Computed values

* orthorhombic Zn<sub>2</sub>VO<sub>4</sub> (Imma): r2SCAN+rVV10 highest magnetic moment on any atom 0.77 Bohr magnetons, saturation magnetization 0.00 T, FM stabilisation energy against the most favourable competing order -18 meV per magnetic atom
* cubic Tc<sub>2</sub>MnGe (Fm-3m): r2SCAN highest magnetic moment on any atom 2.72 Bohr magnetons, saturation magnetization 0.00 T, spin polarization ratio at the Fermi energy (absolute value) 0.00 %, FM stabilisation energy against the most favourable competing order -34 meV per magnetic atom
* orthorhombic UHf<sub>4</sub>N<sub>6</sub> (Cmcm): r2SCAN+rVV10 highest magnetic moment on any atom 1.73 Bohr magnetons, saturation magnetization 0.00 T, spin polarization ratio at the Fermi energy (absolute value) 0.00 %, FM stabilisation energy against the most favourable competing order -25 meV per magnetic atom
* rhombohedral UHfZr<sub>2</sub>C<sub>4</sub> (R3m): r2SCAN highest magnetic moment on any atom 1.00 Bohr magnetons, saturation magnetization 0.00 T, spin polarization ratio at the Fermi energy (absolute value) 0.00 %, FM stabilisation energy against the most favourable competing order -6 meV per magnetic atom
* trigonal FeAs<sub>2</sub>O<sub>6</sub> (P-31m): r2SCAN highest magnetic moment on any atom 3.51 Bohr magnetons, saturation magnetization 0.00 T, FM stabilisation energy against the most favourable competing order -3 meV per magnetic atom
* DyFe5B2 (Immm): r2SCAN (remark: 4f moments left out) highest magnetic moment on any atom 2.35 Bohr magnetons, saturation magnetization 1.32 T, spin polarization ratio at the Fermi energy (absolute value) 6 %, FM stabilisation energy against the most favourable competing order 130 meV per magnetic atom
* monoclinic Fe<sub>3</sub>Sn<sub>4</sub> (C2/m): r2SCAN highest magnetic moment on any atom 2.66 Bohr magnetons, saturation magnetization 0.00 T, spin polarization ratio at the Fermi energy (absolute value) 0.00 %, FM stabilisation energy against the most favourable competing order -19 meV per magnetic atom
* tetragonal BaCo<sub>2</sub>P<sub>2</sub> (I4/mmm): r2SCAN+rVV10 (remark: the magnetic order is undecided) highest magnetic moment on any atom 0.53 Bohr magnetons, saturation magnetization 0.13 T, spin polarization ratio at the Fermi energy (absolute value) 40 %, FM stabilisation energy against the most favourable competing order 1 meV per magnetic atom